Calculated properties

Lu₂Ti₂O₇ in C2/m was studied in r2SCAN, where its average distance from Lu to its 6 nearest neighbors equals 2.219 Å.
La₂Lu₂S₄TeSe in C2 was studied in HSE06, where its average distance from Lu to its 6 nearest neighbors equals 2.793 Å and its average distance from La to its 6 nearest neighbors equals 2.930 Å.